{"formula": "AlNi3", "sg": "#225", "case": "pressure: 6 GPa", "xc": "GGA-PBEsol", "density of states within about 0.2 eV of the Fermi level [states/eV per atom]": 0.679, "mean Fermi velocity [10⁵ m/s]": 3.200}
{"formula": "IrCoW", "sg": "#74", "xc": "GGA-PBEsol", "density of states within about 0.2 eV of the Fermi level [states/eV per atom]": 1.259, "spin polarisation near the Fermi level [%]": -31.98, "largest spin moment on one atom [μB]": 0.847}
{"formula": "SnTi2", "sg": "#194", "xc": "SCAN", "remark": "doubtful", "density of states within about 0.2 eV of the Fermi level [states/eV per atom]": 0.442}
{"formula": "rock-salt TiN", "sg": "Fm-3m", "case": "+1.6% biaxial strain in the (111) plane", "xc": "LDA", "density of states within about 0.2 eV of the Fermi level [states/eV per atom]": 0.418, "mean Fermi velocity [10⁵ m/s]": 7.031}
{"formula": "SnNbSe2Te2", "sg": "#187", "case": "pressure: 3 GPa", "xc": "r²SCAN", "density of states within about 0.2 eV of the Fermi level [states/eV per atom]": 0.454}
{"formula": "Fe2Co3Au3", "sg": "Pmmm", "case": "at 16 GPa", "xc": "GGA-PBEsol", "density of states within about 0.2 eV of the Fermi level [states/eV per atom]": 0.790, "spin polarisation near the Fermi level [%]": -61.83, "largest spin moment on one atom [μB]": 2.835}
{"formula": "Cr3Mn3Pt2", "sg": "P-6m2", "case": "on the lattice of Mo3Mn3Pt2", "xc": "GGA-PBE", "remark": "doubtful", "density of states within about 0.2 eV of the Fermi level [states/eV per atom]": 1.103}
{"formula": "HfOs", "sg": "Pm-3m", "case": "-1% biaxial strain in the (111) plane", "xc": "rev-vdW-DF2", "density of states within about 0.2 eV of the Fermi level [states/eV per atom]": 0.142, "energy relative to the unstrained cell [meV/atom]": 4.377, "mean in-plane stress, positive in tension [GPa]": -4.224}